A (11-20)-oriented surface of GaLiAsI (R3m) (12.4 Å film) was studied in LDA, where its ionization potential equals 5.2 eV. Within HSE06, a nanosheet of ZrTeSe (remark: doubtful: the step to a band edge, which was taken from another method's bands, may not hold here) is found to have an ionization potential of 5.0 eV. A (10-10)-oriented surface of 2H-aluminum nitride (10.8 Å film) was studied in PBE, where its ionization potential equals 5.6 eV. As measured, AlN (P63mc) has an ionisation energy of 9.5 eV (air-exposed epitaxial film, unchanged after sputter and anneal, synchrotron ARUPS). A (001)-oriented surface of indium sesquioxide (In2O3) (C2/m) (6.6 Å film) was studied in vdW-DF2, where its ionization potential equals 6.9 eV. Experimentally, In2O3 (Ia-3) has an ionisation energy of 8.15 eV. A (11-20)-oriented surface of rhombohedral antimony (6.6 Å film) was studied in PBE, where its ionization potential equals 4.7 eV. Within r2SCAN, a (001)-oriented surface of magnesium titanium nitride (MgTiN2) (Pnma) (3.6 Å film) is found to have an ionization potential of 4.8 eV. Within rev-vdW-DF2, a sheet of WMoTe4 (Cm) (3 layers) (remark: doubtful) is found to have an ionization potential of 4.7 eV. A nanosheet of germanium monosulfide (GeS) was studied in SCAN, where its ionization potential equals 5.3 eV. Within PBE, a (010)-oriented surface of Bi3SbSeTe5 (Cm) (8.6 Å film) is found to have an ionization potential of 5.0 eV. A (001)-oriented surface of B1 lead(II) selenide (9.3 Å film) was studied in WC, where its ionization potential equals 4.4 eV. The (010) surface of Zn3S2Se (Imm2) (11.6 Å film) was studied in optB88-vdW, where its ionization potential equals 6.0 eV. A (100)-oriented surface of tetragonal tungstic oxide (P4/ncc) (5.2 Å film) was studied in r²SCAN+rVV10, where its ionization potential equals 8.7 eV. Within LDA, the (010) surface of GeSiO4 (P21/c) (4.3 Å film) is found to have an ionization potential of 8.8 eV. A (010)-oriented surface of β-pentalithium aluminate (6.4 Å film) was studied in TPSS, where its ionization potential equals 4.7 eV. A (100)-oriented surface of LiSiNO (Pca21) (13.1 Å film) was studied in PBE, where its ionization potential equals 6.0 eV. Within PBE+D3, a nanosheet of gallium(II) sulfide (GaS) is found to have an ionization potential of 6.3 eV. Within LDA, a (001)-oriented surface of cristobalite-type germanium oxide (P41212) (9.1 Å film) is found to have an ionization potential of 8.1 eV. Within HSE06@PBE, the (100) surface of Al3As2Sb (Imm2) (4.1 Å film) is found to have an ionization potential of 5.8 eV. Within PBE, a (11-20)-oriented film of thallium bismuth telluride (TlBiTe2) (about 11 Å thick, with Sb for the outermost Bi) is found to have an ionization potential of 4.3 eV. A (101)-oriented film of lithium magnesium nitride (LiMgN) (about 12 Å thick) was studied in HSE06, where its ionization potential equals 3.9 eV. A (001)-oriented surface of calcium magnesium oxide (CaMgO4) (P21/c) (7.7 Å film) was studied in PBEsol, where its ionization potential equals 4.6 eV. A nanosheet of Sb2SSeTe (R3m) (3 layers) was studied in LDA (remark: doubtful), where its ionization potential equals 4.9 eV. Within PBE0@PBE, a (010)-oriented surface of indium gallium aluminum nitride (In4GaAlN6) (Cm) (15.3 Å film) is found to have an ionization potential of 6.3 eV. Within LDA, a (100)-oriented surface of indium gallium arsenide (In3Ga2As5) (I-4m2) (6.4 Å film) is found to have an ionization potential of 5.0 eV. Within PBE, the (10-10) surface of LiI (P63mc) (4.0 Å film) is found to have an ionization potential of 6.6 eV. In the lab, LiI (Fm-3m) shows an ionisation energy of 7.3 eV (photoemission threshold). Within LDA, a (11-20)-oriented surface of HgCd2SeTe2 (P3m1) (4.5 Å film) is found to have an ionization potential of 5.5 eV. A (100)-oriented surface of In5P4Sb (I-4m2) (4.3 Å film) was studied in optB88-vdW, where its ionization potential equals 4.8 eV. A (010)-oriented surface of magnesium mercury zinc telluride (Mg2Hg2ZnTe5) (Cm) (4.5 Å film) was studied in PBE0@PBE, where its ionization potential equals 6.3 eV. Within PBEsol, a (010)-oriented surface of tantalum(V) oxide (Ta2O5) (Cmmm) (13.0 Å film) is found to have an ionization potential of 5.6 eV. Within PBE, a (100)-oriented surface of gallium aluminum phosphide (GaAl2P3) (I-4m2) (7.7 Å film) is found to have an ionization potential of 5.7 eV. Within PBEsol, a (110)-oriented surface of Li2ClF (P4/mmm) (4.8 Å film) (remark: doubtful: the cells may differ in a second way, such as a distortion that only some of them made, so their differences needn't come from the stated change) is found to have an ionization potential of 7.7 eV. Within PBEsol, a (001)-oriented surface of orthorhombic indium monosulfide (5.9 Å film) is found to have an ionization potential of 5.5 eV.